DFT results

According to RPBE on r2SCAN+rVV10 geometries, a shorted FeCAP made of (111)-oriented Pca21 Hf0.5Zr0.5O2 and Ru(0001) electrodes (6 cation planes thick, ordered alloy, hcp Ru strained to fit the film, abrupt single-domain model, polarization counted from cubic fluorite, with 1/2 F added for each outermost cation at its top interface, polarized away from the top interface) (remark: not checked against measurements; includes any change in the interface's reconstruction) has an energy change from the stoichiometric interface (relative to F2 at 0 K, uncorrected) of -3.07 eV per F added.